| Formula | Symmetry | Case | Method | Result |
|---|---|---|---|---|
| MgCdSeTe | I2₁2₁2₁ | - | r2SCAN meta-GGA | lattice constant a 6.272 Å; length of lattice vector b 6.277 Å; cell parameter along the c axis 12.52 Å; crystallographic density D_x 4.625 g cm⁻³; average nearest-neighbor distance ⟨d_NN⟩ 2.663 Å |
| Ga₂AlNP₂ | I4̄m2 | +3% uniaxial strain along [001] | r2SCAN meta-GGA | lattice constant a 3.615 Å; cell parameter along the c axis 15.82 Å; crystallographic density D_x 3.894 g cm⁻³; average nearest-neighbor distance ⟨d_NN⟩ 2.202 Å; minimum first-shell distance around P 2.322 Å; longest center-to-vertex distance in the P coordination polyhedron 2.326 Å |
| ZrTi3N2 | Imma | at 2 GPa | r2SCAN meta-GGA | lattice constant a 6.176 Å; length of lattice vector b 6.974 Å; cell parameter along the c axis 7.317 Å; crystallographic density D_x 5.540 g cm⁻³; average nearest-neighbor distance ⟨d_NN⟩ 2.098 Å; minimum first-shell distance around Zr 2.179 Å |
| Ti₂GaC | R3̄m | - | r2SCAN meta-GGA | lattice constant a 3.068 Å; cell parameter along the c axis 20.01 Å; crystallographic density D_x 5.421 g cm⁻³; average nearest-neighbor distance ⟨d_NN⟩ 2.286 Å |
| GdGaAl₃ | I4mm | - | DFT (PBEsol) | lattice constant a 4.131 Å; cell parameter along the c axis 11.24 Å; crystallographic density D_x 5.331 g cm⁻³; average nearest-neighbor distance ⟨d_NN⟩ 2.648 Å |
| MgTl2SiTe4 | I-42m | - | HSE06 hybrid DFT | lattice constant a 8.587 Å; cell parameter along the c axis 7.022 Å; crystallographic density D_x 6.231 g cm⁻³; average nearest-neighbor distance ⟨d_NN⟩ 2.812 Å; minimum first-shell distance around Mg 2.817 Å; longest center-to-vertex distance in the Mg coordination polyhedron 2.817 Å |
| ZrGe2O6 | P-31m | - | r2SCAN meta-GGA | lattice constant a 4.871 Å; cell parameter along the c axis 4.579 Å; crystallographic density D_x 5.868 g cm⁻³; average nearest-neighbor distance ⟨d_NN⟩ 1.915 Å; minimum first-shell distance around Zr 2.127 Å; longest center-to-vertex distance in the Zr coordination polyhedron 2.127 Å |
| Rb2KAu3As2 | R-3m | at 2 GPa | HSE06 hybrid DFT | lattice constant a 6.204 Å; cell parameter along the c axis 20.38 Å; crystallographic density D_x 6.972 g cm⁻³; average nearest-neighbor distance ⟨d_NN⟩ 2.862 Å; average of the 3 shortest interatomic distances from the As site 2.496 Å |